Calculated properties

- amorphous form of InGaZnO4, O atom (neighbours Zn at 1.95 Å (which has 4 O), Zn at 1.97 Å (4 O), In at 2.14 Å (6 O), In at 2.28 Å (6 O)), defect-free, quenched sample 2, 1 eV broadening, energy scale calibrated to ZnO's measured peak: r²SCAN with half a core hole (remark: such values missed their lab check; a learned potential made the glass) onset of the O K-edge absorption (where the cross-section reaches 0.25 Mb) 531.58 eV, centroid of the O K-edge absorption (over 528 to 548 eV) 538.67 eV, peak energy of the O K-edge absorption (1st of 2 peaks) 533.6 eV, peak energy of the O K-edge absorption (2nd of 2 peaks) 538.5 eV
- SiO2(101) (α-cristobalite, OSiMe3: 2.4 nm⁻², OH: 2.4 nm⁻²), C atom (in a molecule with no bond to the surface; bonded to 3 H and C; one of 2 alike) of intact adsorbed iPrOH, coverage 0.61 per nm²: HSE06 ΔSCF on r²SCAN+rVV10 geometries (remark: not checked against measurements; one of several forms of this termination) core-level C 1s binding-energy shift (relative to C bonded to 3 H and C in gaseous iPrOH) -1.04 eV
- an isolated pair of neutral Fe and Hf atoms, lowest electronic state found, relative to the separate atoms: scalar-relativistic LDA (remark: not checked against measurements) interaction energy (0.3 Å apart) 10240.4 eV, interaction energy (0.35 Å apart) 6786.4 eV, interaction energy (0.4 Å apart) 4579.6 eV, interaction energy (0.45 Å apart) 3170.4 eV, interaction energy (0.5 Å apart) 2256.1 eV, interaction energy (0.6 Å apart) 1206.4 eV
- RuAl in Pm-3m, Si solute, rich limits set by the pure elements or spontaneous vacancies, ignoring other compounds: PBEsol on r²SCAN geometries (remark: the same calculation in r2SCAN missed its lab check; this route is in doubt) equilibrium activation energy of diffusion by Ru vacancies, from its most stable site (Ru-rich) 5.16 eV, equilibrium activation energy of diffusion by Al vacancies, from its most stable site (Ru-rich) 5.68 eV, equilibrium activation energy of diffusion by Ru vacancies, from its most stable site (Al-rich) 1.46 eV, equilibrium activation energy of diffusion by Al vacancies, from its most stable site (Al-rich) 6.98 eV